Y- and F-doped o-ZrO2 (Pca2₁), Y on 6.25% of cation sites and F on 3.12% of anion sites (zero stress, single Zr30Y2O62F2 SQS, single domain, axis 1 ∥ long axis, axis 3 ∥ P (fluorite reference)) was studied in DFT-LDA (remark: not checked against measurements), where its piezoelectric constant d33 equals -3.3 pm/V, its piezoelectric constant d31 equals -0.6 pm/V, its piezoelectric constant d32 equals -2.8 pm/V, its piezoelectric constant d15 equals -1.9 pm/V, its piezoelectric constant d24 equals 8.9 pm/V and its piezoelectric constant d33,f of a clamped film (along c) equals -4.53 pm/V.